Calculated properties

amorphous InGaZnO4 with 6.9 OH per nm², band of the bend of OH bonded to Ga and In (mixed with the bend of OH bonded to two Zn; the 3rd highest in wavenumber of 3 such; 2 modes per cell) at the reacting site before the step O-H* + O-SiH2(NEt2)* → (O)2SiH2* + HNEt2 (earlier: SiH2(NEt2)2 binds at O-H and loses NEt2 as HNEt2), 1.2 nm² cell by r2SCAN+rVV10 (remark: one small patch, and a learned potential made the glass) → contribution of the assigned motion to the band 71 %
clean Si(001)-(2×1) surface, band of the rock of SiH3 bonded to Si (one mode per cell) at the reacting site after the step Si2H6(g) → Si2H5* + H* (at the two atoms of one dimer (bare Si and bare C)), supercell cross-section 2.4 nm² by r2SCAN+rVV10 (remark: the product may have lower forms) → contribution of the assigned motion to the band 63 %
SiO<sub>2</sub>(101) (α-cristobalite, 4.9 single silanols/nm²), band of the bend of OH bonded to Hf and Si (the lower in wavenumber of 2 such; one mode per cell) at the reacting site before the step Hf-O-H* + InMe3 → Hf-O-InMe2* + CH4 (earlier: HfCl4 binds at O-H and loses Cl as HCl, then H2O replaces the grafted group's Cl with OH, releasing HCl (three times)), supercell cross-section 1.6 nm² by r2SCAN+rVV10 (remark: less sure, as it couples to atoms that were held) → contribution of the assigned motion to the band 63 %
AlN(0001), with NH2 on three in four of the top Al atoms and NH3 on the rest, band of the wag of NH2 bonded to Al (mixed with the torsion of NH3 bonded to Al; torsion of NH2 bonded to Al; the 4th highest in wavenumber of 4 such; 2 modes per cell), 1.0 nm² cell by r2SCAN+rVV10 (remark: the slab has an unscreened polarization field) → contribution of the assigned motion to the band 47 %